| Formula | Space group | Case | Functional | Remark | Result |
|---|---|---|---|---|---|
| zinc-blende InP | F-43m | P on In's site next to interstitial H, charge +1, C3v symmetry, local vibrational mode: the 3rd highest of 9 found about its light atoms, 2-fold degenerate | r2SCAN | further local modes may be missing | fraction of the mode's kinetic energy localized on the defect's P atom 0.46; mode kinetic energy fraction on the largest contributor of the 3 P neighbors 2.27 Å from the defect's P 0.18; 2nd largest fractional contribution to the kinetic energy of the mode among the 3 phosphorus atoms 2.27 Å from the defect's phosphorus atom 0.16; weight in the mode's kinetic energy distribution (KED) of a single P at 2.27 Å from the defect P, 3rd highest of 3 such atoms 0.16 |
| monoclinic zirconium dioxide | - | Sc–Si complex (Sc<sub>Zr</sub>–Si<sub>Zr</sub>), charge -1, C1 symmetry, local vibrational mode: the highest of 3 | r2SCAN | - | squared amplitude of the normalised mass-weighted eigenvector on one O atom at a distance of 1.64 Å from the defect Si 0.41; fraction of the mode's kinetic energy localized on the defect's Si atom 0.35; squared amplitude of the normalised mass-weighted eigenvector on one O atom at a distance of 1.65 Å from the defect Si 0.16 |
| gallium nitride | - | Mn–Si complex (Mn<sub>Ga</sub>–Si<sub>Ga</sub>), charge 0, Cs symmetry, local vibrational mode: the 7th highest of 8, in a phonon gap | r2SCAN | - | fraction of the mode's kinetic energy localized on the defect's Si atom 0.42; fraction of the mode's kinetic energy on an N atom 1.78 Å from the defect's Si (larger fraction of 2 such atoms) 0.10; mode kinetic energy fraction on N at 1.78 Å from the defect Si atom (lower value of 2 such neighbors) 0.10; squared amplitude of the normalised mass-weighted eigenvector on one N atom at a distance of 1.79 Å from the defect Si 0.07; squared amplitude of the normalised mass-weighted eigenvector on one N atom at a distance of 1.74 Å from the defect Si 0.03; angle between the c axis and the displacement of the defect Si atom 86 ° |
| cubic yttria | Ia-3, cubic | Ca–Si complex (Ca<sub>Y</sub>–Si<sub>Y</sub>), charge +1, C1 symmetry, local vibrational mode: the 3rd highest of 4, mainly a stretch of O-Si | r2SCAN | - | fraction of the mode's kinetic energy on an O atom 1.69 Å from the defect's Si (larger fraction of 2 such atoms) 0.55; fraction of the mode's kinetic energy localized on the defect's Si atom 0.35; mode kinetic energy fraction on O at 1.69 Å from the defect Si atom (lower value of 2 such neighbors) 0.03; angle between ⟨111⟩ and the displacement of the defect Si atom 17 ° |
| 4H-silicon carbide | P6<sub>3</sub>mc, hexagonal | N–N complex (N<sub>C</sub>–N<sub>i</sub>), 4H polytype, charge +1, Cs symmetry, local vibrational mode: the 5th highest of 5, in a phonon gap | r2SCAN | - | fractional contribution to the mode kinetic energy from the defect's nitrogen closest to silicon 0.36; kinetic energy distribution (KED) fraction for one silicon atom 1.84 Å from the defect's nitrogen 0.06; kinetic energy distribution (KED) fraction for one silicon atom 1.67 Å from the defect's nitrogen 0.06; fraction of the mode's kinetic energy on a nearby Si atom (larger contribution of 2 such atoms) 0.04; normalised kinetic energy distribution (KED) weight of the Si atom contributing less to the mode out of 2 nearby 0.04; angle between the c axis and the displacement of the defect N atom closest to Si 74 ° |
| aluminum arsenide | - | Be–O complex (Be<sub>Al</sub>–O<sub>As</sub>), charge 0, C3v symmetry, local vibrational mode: the 6th highest of 7, in a phonon gap | r2SCAN | - | fraction of the mode's kinetic energy localized on the defect's O atom 0.54; fraction of the mode's kinetic energy on a nearby As atom (larger contribution of 2 such atoms) 0.06; normalised kinetic energy distribution (KED) weight of the As atom contributing less to the mode out of 2 nearby 0.06; KE(Al)/KE(mode) for Al at 1.93 Å from defect O (maximum over 3 such atoms) 0.06; fraction of the mode's kinetic energy on an Al atom 1.93 Å from the defect's O (2nd largest fraction among 3 such atoms) 0.06; proportion of the vibrational mode's kinetic energy carried by an Al neighbour 1.93 Å away from the O of the defect (3rd greatest share of 3 such neighbours) 0.06 |
| HfZrO4 | Pc | La on Zr's site next to interstitial H, polar orthorhombic phase, Hf and Zr in alternate (001) planes, charge -2, C1 symmetry, local vibrational mode: the highest of 3 | r2SCAN | - | fraction of the mode's kinetic energy localized on the defect's H atom 0.98 |
| gallium arsenide | - | As–B complex (As<sub>Ga</sub>–B<sub>Ga</sub>), charge +1, Cs symmetry, local vibrational mode: the highest of 3 | r2SCAN | - | fraction of the mode's kinetic energy localized on the defect's B atom 0.93; angle between ⟨100⟩ and the displacement of the defect B atom 3 ° |